Within r2SCAN, SnGeSeTe (P4mm) is found to have a computed VBM–CBM gap of 0.22 eV.

CoNiSi4 (R-3m) was studied in PBE+D2, where its computed VBM–CBM gap equals 0.00 eV.

A nanosheet of InSe (+0.75% biaxial strain in its plane) was studied in MS2, where its computed VBM–CBM gap equals 1.91 eV.

matlockite-type YOCl (+4.5% biaxial strain in the (110) plane, other dimensions held) was studied in HSE06@PBE, where its computed VBM–CBM gap equals 6.44 eV.

SrAu4CTe (R3m) was studied in PW91, where its computed VBM–CBM gap equals 0.00 eV.

TlInTi2S6 (Pmm2) (on the lattice of TlGaTi2S6) was studied in PBE0 (remark: doubtful: the step to a band edge, which was taken from another method's bands, may not hold here), where its computed VBM–CBM gap equals 1.48 eV.

SrHF (F-43m) (-0.75% biaxial strain in the (001) plane) was studied in LAK, where its computed VBM–CBM gap equals 4.87 eV.

RbBr2Cl (P4/mmm) was studied in GW (G₀W₀@PBE) (remark: doubtful: the step to a band edge, which was taken from another method's bands, may not hold here), where its computed VBM–CBM gap equals 3.84 eV.

Mg2SO (P4/mmm) (+1% biaxial strain in the (001) plane) was studied in PBEsol, where its computed VBM–CBM gap equals 3.06 eV.

Within PBE, a nanosheet of NbWTaS6 is found to have a computed VBM–CBM gap of 0.00 eV.

Within rSCAN, TiFeSb (F-43m) (remark: doubtful) is found to have a computed VBM–CBM gap of 0.00 eV.

Within HSE06@PBE, OsPSb (Pmn2_1) is found to have a computed VBM–CBM gap of 0.80 eV.

Within PBE, Mo2ReS6 (Cm) (-4.5% biaxial strain in the (001) plane, other dimensions held) is found to have a computed VBM–CBM gap of 0.00 eV.

C2SiN4 (Cc) was studied in HSE06@PBE (remark: doubtful: the k-points may have missed a band edge, or a crossing of bands), where its computed VBM–CBM gap equals 2.93 eV.

InGaPAs (Pmm2) (-0.75% biaxial strain in the (001) plane) was studied in HSE06, where its computed VBM–CBM gap equals 0.92 eV.

InGa3Te4 (P3m1) (+1% uniaxial strain along [1-100]) was studied in PBE0@PBE, where its computed VBM–CBM gap equals 1.28 eV.